1. MoGeSi [F222]: SevenNet-l3i5 (machine-learned potential) minimum optical phonon frequency ω_min at the Γ point (imaginary modes negative) 91.61 1/cm
2. La2Ni2I [P-6m2]: HSE (remark: doubtful: it includes the strain energy of another functional's geometry) formation energy from the elements -0.79 eV per atom
3. Co2PtNi [I4/mmm], -2% isotropic strain within the (100) plane: HSE calculated Eg 0.00 eV
4. ordered In0.5Ga0.5S [Cm]: r2SCAN+rVV10 formation energy from the elements -0.73 eV per atom
5. stannite-type Ag2ZnSnS4, -0.5% isotropic strain within the (110) plane: LDA volume per atom 21.4 A^3/atom
6. Ru3PtNi2 [P3m1]: PBEsol+DMFT maximum dynamically screened moment of a d shell in the paramagnetic state 0.382 μ_B, largest instantaneous d-shell magnetic moment 1.585 μ_B, quasiparticle mass enhancement 1.747
7. K4Na4SOSe2 [I4mm]: MACE-MPA-0 (machine-learned potential) volume per atom 26.3 A^3/atom
8. TaNi6Cd [P4/mmm], in the unit cell of TaNi6In: BEEF-vdW average DOS within approximately ±0.2 eV of the Fermi level 0.915 states/eV per atom
9. ZrRh2Ga [Immm]: HSE calculated Eg 0.00 eV
10. ZnSbO2F [P21/m]: LDA hole eff. mass (directional harmonic avg.) 1.565 m0
11. AuCuS [Cmcm]: GGA-PBEsol minimum optical phonon frequency ω_min at the Γ point (imaginary modes negative) 51.14 1/cm
12. Zr2WC2 [R3m], in the unit cell of Ti2WC2: r²SCAN calculated Eg 0.00 eV
13. Ga2PN [P4/mmm], +2.4% isotropic strain within the (001) plane: PET-OMAD-S (machine-learned potential) strain energy 11.69 meV per atom, half-trace of the in-plane stress tensor (compression negative) 5.572 GPa
14. TaTi2SiC4 [P3m1], [0001] axis strained by -2.4%, remaining dimensions unchanged: MACE-MPA-0 (machine-learned potential) (remark: without LO-TO splitting) top zone-centre optical mode 612 1/cm
15. InAl3N3P [Amm2]: AM05 calculated Eg 0.00 eV
16. AuCu3O2 [P2]: GGA-PBEsol volume per atom 13.6 A^3/atom